First-principles data

tetragonal Ba₂RhPtN (space group P4/mmm, no. 123) was studied in r²SCAN+rVV10, where its mean Bader charge (Ba) equals 1.30 e, its mean Bader charge (Rh) equals -0.06 e, its mean Bader charge (Pt) equals -1.30 e and its mean Bader charge (N) equals -1.25 e.
Within r2SCAN, orthorhombic SrCuScS₃ (space group Cmcm, no. 63) is found to have a volume of 20.1 Å³/atom.
Within r2SCAN, tetragonal Pt₆SnTe₂ (space group I4mm, no. 107) is found to have a wavelength (dip in reflectance) of 740 nm and a reflectance (dip in reflectance) of 52 %.
Y2Ag3Ga (space group Pmm2) was studied in r2SCAN, where its mean Bader charge (Y) equals 1.68 e, its mean Bader charge (Ag) equals -0.89 e and its mean Bader charge (Ga) equals -0.68 e.
Au2BiSb2 (space group R-3m) was studied in r²SCAN+rVV10, where its mean Bader charge (Au) equals -0.67 e, its mean Bader charge (Bi) equals 0.61 e and its mean Bader charge (Sb) equals 0.37 e.
Within r²SCAN+rVV10 shifted to the HSE06 gap, rhombohedral K₅CuP₂ (space group R3̄m, no. 166) is found to have a calculated onset above band gap of 0.63 eV, an onset of direct absorption at 10 per μm of 2.65 eV, a direct absorption at 589 nm of 0.24 per μm and an efficiency of an ideal solar cell 0.5 μm thick by direct absorption of 12.4 %.
Y7Ga3N2 (space group Cmmm) was studied in r2SCAN, where its colour CIELAB (L*) equals 77, its colour CIELAB (a*) equals 0.00, its colour CIELAB (b*) equals 0.00 and its colour CIELAB (C*) equals 0.00.
cubic GdV₂Al₂₀ (space group Fd3̄m, no. 227) was studied in r2SCAN, where its electrons per atom (filled shells, Gd 5d) equals 2.6, its band centre from the Fermi level (filled shells, Gd 5d) equals -3.13 eV, its electrons per atom (filled shells, Gd 4f) equals 7.1, its band centre from the Fermi level (filled shells, Gd 4f) equals -5.30 eV, its electrons per atom (filled shells, V 3d) equals 4.3 and its band centre from the Fermi level (filled shells, V 3d) equals -2.14 eV.